| Formula | Symmetry | System | Functional | Result |
|---|---|---|---|---|
| TiNbCAs | P4/mmm | - | DFT-PBEsol | bulk modulus 194 GPa |
| rock-salt HfC | Fm-3m | +4.5% [001]/[110] shear strain | DFT-PBEsol | lowest optical phonon at the zone centre (negative if imaginary) 432.9 cm⁻¹; electron-phonon coupling constant λ 0.177; electrons' mean free path at 300 K 23.76 nm |
| SrZn5 | P6/mmm | in the SrAg5 lattice | DFT-PBEsol | resistivity from phonons at 300 K (in the basal plane) 39.02 μΩ cm; resistivity from phonons at 300 K (along c) 24.52 μΩ cm; electron-phonon coupling constant λ 0.938; electrons' mean free path at 300 K 4.360 nm |
| L12 NbIr3 | - | - | DFT-PBEsol | electron-phonon coupling constant λ 0.216; electrons' mean free path at 300 K 19.13 nm |